Calculated properties

LiLaPd₆B (No. 131), (102)-oriented surface / r2SCAN / surface energy γ: 1.45 J/m²
Hf₂W₃Al (No. 166), (0001)-oriented surface / r2SCAN / surface energy γ: 2.50 J/m²
LiGdAg₂Ir₂(SO₄)₆ (No. 9), (110)-oriented surface / r2SCAN (remark: may be polar) / surface energy γ: 0.70 J/m²
Pr₂PdSn₆ (No. 65), (170)-oriented surface / r2SCAN / surface energy γ: 0.89 J/m²
ZnIn₁₁N₁₂ (No. 157), (112̄1)-oriented surface / r2SCAN / surface energy γ: 1.66 J/m²
WMoOsB (No. 36), (011)-oriented surface / r2SCAN / surface energy γ: 3.27 J/m²
K₂ScSbSe₄ (No. 166), (011̄8)-oriented surface / r²SCAN+rVV10 / surface energy γ: 0.38 J/m²
ThSiC₂ (No. 122), (102)-oriented surface / r2SCAN / surface energy γ: 1.43 J/m²
Gd₃Ir₂Te (No. 31), (010)-oriented surface / r²SCAN+rVV10 / surface energy γ: 0.62 J/m²
LiCuZnTe₂ (No. 115), (001)-oriented surface / r2SCAN / surface energy γ: 0.26 J/m²
Re3B4 (P63/mmc), (20-21) surface / PBEsol / surface energy γ: 3.71 J/m²
(C₁₆H₁₇ONSe)(C₁₆H₁₇O₂N) (No. 1), (011)-oriented surface / r²SCAN+D4 / surface energy γ: 0.09 J/m²
Li₂Ta₅Ru₃Ir₃Al₂Sn₃ (No. 5), (001)-oriented surface / r2SCAN / surface energy γ: 2.15 J/m²
Y₃N₂H₃ (No. 166), (0001)-oriented surface / r2SCAN / surface energy γ: 0.83 J/m²
LiRuAl₂ (No. 225), (331)-oriented surface / PBEsol / surface energy γ: 1.56 J/m²
LiTa4Os5 (C2/m), (110) surface / r2SCAN / surface energy γ: 2.98 J/m²
Co₂CuTe (No. 164), (0001)-oriented surface / r2SCAN / surface energy γ: 0.06 J/m²
BaMn(SO₄)₂ (No. 150), (011̄2)-oriented surface / r²SCAN+U / surface energy γ: 0.51 J/m²
CsPb₂₆HSe₂₆ (No. 225), (100)-oriented surface / r2SCAN / surface energy γ: 0.19 J/m²
wadsleyite (Mg2SiO4) (Imma), (121) surface / r2SCAN / surface energy γ: 1.74 J/m²
Y₂Sc₄WN₈ (No. 12), (110)-oriented surface / r2SCAN / surface energy γ: 1.01 J/m²
YCu₄Au (No. 216), (210)-oriented surface / r2SCAN / surface energy γ: 1.64 J/m²
KHTe₂O₆F₂ (No. 1), (011̄)-oriented surface / r²SCAN+rVV10 (remark: may be polar) / surface energy γ: 0.42 J/m²
ZnGa₂SnN₄ (No. 31), (010)-oriented surface / r2SCAN / surface energy γ: 1.74 J/m²